C<sub>6</sub>MoSi<sub>2</sub>Ta<sub>2</sub>W [Cm, monoclinic], (001) in-plane biaxial strain of -1.2% by SevenNet-l3i5 (machine-learned potential) -> mean atomic volume 12.7 A^3/atom
Cu<sub>2</sub>Ta [Fd-3m, cubic] by DFT-PBEsol -> ΔH<sub>f</sub> 0.14 eV/atom
Fe3MnPtNi7 [Pmmm] by SevenNet-0 (machine-learned potential) (remark: without LO-TO splitting) -> highest optical phonon frequency at Γ 272 cm⁻¹
C20H28O4 [P-1] by DFT (LDA) (remark: doubtful: it includes the strain energy of another functional's geometry) -> ΔH<sub>f</sub> -0.22 eV/atom
La<sub>2</sub>NiO<sub>6</sub>V [R-3, rhombohedral], (0001) in-plane biaxial strain of +1% by DFT-HSE06 (remark: not the ground state) -> calculated E<sub>g</sub> 2.78 eV
AlGaTe<sub>2</sub> [Cm, monoclinic] by DFT (LDA) (remark: doubtful) -> electron effective mass m* 0.27 m0
NaBaHgBi [F-43m] by DFT-PBEsol -> ΔH<sub>f</sub> -0.63 eV/atom
LuNiRh<sub>2</sub> [P4/mmm, tetragonal] by mTASK -> calculated E<sub>g</sub> 0.00 eV